First-principles data

Within HSE03+SOC, the (001) surface plane of AuCuSeS3 (space group P21/m) (15.3 Å film) (remark: doubtful: it includes the strain energy of another functional's geometry) is found to have a surface energy of 0.15 J/m².
V_{Ta}^0 in Ta4CoSi (space group I422) (24-atom cell, from the pure elements) was studied in r2SCAN+SOC, where its defect formation energy equals 4.06 eV.
Within HISS, the (001) surface plane of SrNiO3 (space group Pnma) (8.0 Å film) is found to have a calculated band gap of 0.00 eV.
Within r2SCAN+rVV10, LaRhNiP2 (space group P4/nmm) is found to have a density of states within about 0.2 eV of the Fermi level of 0.347 states/eV per atom.
Ag_{Ti} (site 5 of 5) in Zr3Ti5Si8 (space group Pm) (10% Ag) was studied in DFT-LDA, where its density of states within about 0.4 eV of the Fermi level equals 0.455 states/eV per atom.
Co2Mn3O8 (space group C2/m) was studied in hybrid DFT (HSE06), where its lattice constant a equals 9.655 Å, its lattice constant b equals 5.690 Å and its lattice constant c equals 4.864 Å.
Pt_{Ir} in FeIr3 (space group Pm-3m) (16.7% Pt) was studied in OFR2 (remark: doubtful), where its density of states within about 0.4 eV of the Fermi level equals 0.993 states/eV per atom and its largest spin moment on one atom equals 2.973 μB.
Within DFT (PBEsol), Ti_{Hf} in ScHfPt4Al2 (space group P-6m2) (1 in 4) is found to have a substitution energy of 0.79 eV.
Fe_{Zn} (next to 3 Se and 1 Te) in Zn5Se4Te (space group Cm) (1 in 15) was studied in DFT (r2SCAN), where its net spin moment of the cell equals 4 μB and its largest spin moment on one atom equals 3.425 μB.
Within PET-OMat-S (machine-learned potential), V_{Ca}^0 in Ca6HfS8 (space group Fm-3m) (30-atom cell, from the pure elements) is found to have a defect formation energy of 6.86 eV.
Within N12, Cd4HgS4Se (space group R3m) (remark: doubtful: it includes the strain energy of another functional's geometry) is found to have an energy of formation of -0.45 eV per atom.
FeCo2PdNi4 (space group Pmmm) was studied in r2SCAN-L, where its density of states within about 0.4 eV of the Fermi level equals 0.942 states/eV per atom, its spin polarisation near the Fermi level equals -66.03 % and its largest spin moment on one atom equals 2.773 μB.
LiCN4H2O (space group P-1) was studied in PBEsol+D3 (remark: doubtful), where its mean electron mass equals 5.26 electron masses.
Within DFT-LDA, Mn substituting for Al (site 2 of 3) in Ga4Al3N7 (space group Cm) (16.7% Mn) is found to have a net spin moment of the cell of 4 μB and a largest spin moment on one atom of 3.322 μB.
Within mBEEF, Y_{In} in hexagonal InGaO3 (1 in 6) (remark: doubtful: it includes the strain energy of another functional's geometry) is found to have a substitution energy of -5.13 eV.
Pd_{Pt} in L12 TiPt3 (1 in 24) was studied in DFT (r2SCAN), where its density of states within about 0.4 eV of the Fermi level equals 0.628 states/eV per atom.
The (11-20) surface plane of eta-Ti3N2 (space group R-3m) (8.9 Å film) was studied in PET-MAD-S 1.6 (machine-learned potential), where its surface energy equals 2.90 J/m².
Within hybrid DFT (HSE06), ScPdAu4 (space group C2/m) is found to have a density of states within about 0.2 eV of the Fermi level of 0.344 states/eV per atom.
Within SG4, Sn_{Hf}^0 in HfZr2SnSe8 (space group P-3m1) (48-atom cell, from the pure elements) (remark: doubtful: it includes the strain energy of another functional's geometry) is found to have a defect formation energy of 3.17 eV.
Within DFT (PBEsol), CaFe2SiP (space group I4mm) is found to have a density of states within about 0.4 eV of the Fermi level of 0.783 states/eV per atom.
Within r2SCAN+rVV10, the (100) surface plane of Ti2RuCoSi2 (space group Pmn21) (7.6 Å film) is found to have a work function of 4.51 eV.
Within HISS, the (110) surface plane of antifluorite Mg2Ge (space group Fm-3m) (6.7 Å film) (remark: doubtful: it includes the strain energy of another functional's geometry) is found to have a surface energy of 0.93 J/m².
Within TM, the (001) surface plane of La2In (space group Pnma) (9.8 Å film) (remark: doubtful: it includes the strain energy of another functional's geometry) is found to have a surface energy of 1.10 J/m².
The (110) surface plane of FeRhCoGa (space group F-43m) (8.2 Å film) was studied in optPBE-vdW, where its calculated band gap equals 0.00 eV.
Within DFT (r2SCAN), Co substituting for Cu in BaCuPS4 (space group I-4) (1 in 4) (remark: doubtful: the run may have ended in a false, metastable or unconverged electronic or spin state) is found to have a mean distance from the doped site to its 4 nearest neighbours of 2.238 Å.
Within r2SCAN+D3(BJ), a sheet of NiV2Se6 (space group C2/m) (1 layer) is found to have a density of states within about 0.2 eV of the Fermi level of 0.284 states/eV per atom.
HfPdSb (space group Pnma) was studied in DFT (r2SCAN), where its density of states within about 0.4 eV of the Fermi level equals 0.387 states/eV per atom.
The (11-20) surface of BaRh2Zn (space group R3m) (10.9 Å film) was studied in HISS+SOC, where its calculated band gap equals 0.00 eV.
The (010) surface plane of Hg2ZnS3 (space group Cmc21) (10.5 Å film) was studied in DFT (PBEsol), where its surface energy equals 0.29 J/m².
Within hybrid DFT (HSE06), a (100) film of Pt2AgZn2 (about 7 Å thick (on the ordered crystal's own axes), with Ni for the outermost Pt) is found to have a calculated band gap of 0.00 eV.
Within r2SCAN+SOC, KGdS2 (space group R-3m) (remark: doubtful) is found to have a largest spin moment on one atom of 6.739 μB and a largest orbital moment on one atom, in size of 0.001 μB.
Cs3RbPt2Bi4 (space group Amm2) was studied in hybrid DFT (HSE06), where its volume equals 41.5 Å³ per atom.